Simulation summary

Crystal & Symmetry & Case & Functional & Remark & Result \\
\hline
SO$_{3}$ & #14 & +3% biaxial strain in the (001) plane & TASK & - & theoretical smallest direct gap 7.232 eV \\
Pb$_{7}$STe$_{6}$ & #166 & - & r2SCAN & - & theoretical electronic band gap 0.9 eV \\
Y$_{2}$PbSi & #38 & on the lattice of Y2SiGe & MACE-MPA-0 (machine-learned potential) & - & compression modulus 123 GPa \\
RbNiO$_{6}$I & #149 & - & LDA+U & doubtful & m$_{h}$* (harmonic average over directions) 5.296 m_0 \\
VSn$_{2}$SSe$_{5}$ & #156 & - & rev-vdW-DF2 & - & electronic density of states near the Fermi level (within about 0.2 eV) 0.367 states/eV per atom; degree of spin polarisation around E$_{F}$ 68.55 %; largest local magnetic moment (spin contribution) 1.351 μB \\
AlW5 & C2/m & - & PBEsol & - & atomic volume 16 A^3/atom \\
Mo$_{2}$Ir$_{3}$Co$_{3}$ & #6 & +1.5% uniaxial strain along [100], other dimensions held & r2SCAN & - & electronic density of states near the Fermi level (within about 0.2 eV) 0.464 states/eV per atom; degree of spin polarisation around E$_{F}$ 16.37 %; largest local magnetic moment (spin contribution) 1.468 μB; strain energy per atom 3.977 meV/atom; longitudinal stress in uniaxial tension (+) or compression (−) 6.677 GPa \\
Co$_{10}$NiPtAl$_{4}$ & #44 & -1.5% uniaxial strain along [100] & r2SCAN & doubtful: the cells may be in different spin or electronic states, so their differences needn't come from the stated change & electronic density of states near the Fermi level (within about 0.4 eV) 0.919 states/eV per atom; degree of spin polarisation around E$_{F}$ -67.68 %; largest local magnetic moment (spin contribution) 1.625 μB \\